V3Fe2CuO12 [#2] was studied in r2SCAN+U, where its density equals 3.71 g/cm^3 and its E_compound − E_competing phases equals 48 meV per atom.
Within PBEsol+DMFT at 600 K with U = 5.6 eV, J = 0.5 eV and a fixed double counting, Co6Fe5Si [#71] (u: 5.6, j: 0.5, double counting: fixed, bands: pbesol, kelvin: 600) is found to have a minimum of the magnetic-ion character at the VBM and at the CBM (DMFT, 0 if gapless or if the gap is set by a wide band) of 0.00 %.
Within r2SCAN+U, SnNi2O4 [#227] is found to have an elastic shear modulus of 60 GPa and a Young's modulus E of 162 GPa.
Within r²SCAN, the (111) surface of V5B6 [Cmmm] is found to have a work function Φ of 4.66 eV.